At the AM05 level, Bi2OsLiO6 [No. 146] (remark: doubtful: the smearing may have much effect on the result) shows a net spin moment of 0.23 μ_B/atom.

According to DFT-PBEsol, Sn3La6O2 [No. 139] has a density of electronic states g(E) within roughly 0.4 eV on either side of the Fermi level of 0.576 states/eV per atom.

According to DFT-HSE06, Ga4As3Bi [P-43m] has a computed minimum direct band gap of 0.317 eV.

According to DFT-PBEsol, Zn2PtCa2 [No. 71] has a formation energy from the elements of -0.54 eV per atom.

According to HSE06+D3, C4H9PO4Te [No. 7] has a density ρ of 2.043 g/cc, a ⟨dNN⟩ of 1.262 Å, an a of 7.754 Å, a length of lattice vector b of 5.229 Å, a unit-cell edge length c of 13.19 Å and a conventional unit cell angle β of 121.8 degrees.

At the DFT-PBEsol level, LuTiZr6 [P-6m2] shows a density of electronic states g(E) within roughly 0.2 eV on either side of the Fermi level of 0.788 states/eV per atom.

According to BEEF-vdW, Ti2CrIr2NiGa2 [P-4m2] has an average volume per atom of 14.0 Å^3/atom.

According to DFT-r2SCAN, rutile tin(IV) oxide (remark: doubtful: two programs disagree under PBEsol) has a computed minimum direct band gap of 1.732 eV. In the lab, it shows a band gap of 3.7 eV (n-type).

At the DFT-r2SCAN level, Co4RuMnSc2C2 [No. 139] shows a formation energy from the elements of -0.24 eV per atom.

At the DFT-HSE06 level, GaAlHf6N [No. 156] (cell parameters taken from Hf6InGaN) shows a density of electronic states g(E) within roughly 0.2 eV on either side of the Fermi level of 0.608 states/eV per atom.

According to DFT-HSE06, BiAs3Se6 [No. 11] has a computed minimum direct band gap of 1.280 eV.

At the DFT-PBEsol level, MnPdHf [No. 107] (remark: not the ground state; without LO-TO splitting) shows a maximum zone-center phonon frequency (no LO-TO splitting) of 210 1/cm.